We ran DFT-HSE06 on monoclinic potassium thallium protactinium sulfide KTl2PaS4 (space group P2/m) and found that its computed band gap is 1.62 eV.
We ran DFT-r2SCAN on monoclinic BaSO3 (space group Pm) and found that its computed band gap is 4.98 eV.
We ran DFT-HSE06 on orthorhombic bismuth zinc oxide Bi2ZnO5 (space group Pbca) and found that its computed band gap is 1.40 eV.
We ran GW (G₀W₀@r²SCAN) on spinel CoRh2S4 and found that its computed band gap is 0.60 eV.
We ran DFT-r2SCAN on monoclinic Ag-Zn-In compound AgZn2In (space group Cm) and found that its computed band gap is 0.00 eV.
We ran DFT-r2SCAN on SrCo2C2 (space group I4/mmm) and found that its computed band gap is 0.00 eV.
When rhombohedral lithium thallium lead chloride LiTlPb2Cl6 (space group R3) is calculated with DFT-HSE06, the computed band gap is 4.12 eV.
We ran DFT-HSE06 on LiCd2InSe4 (space group Cm) and found that its computed band gap is 1.70 eV.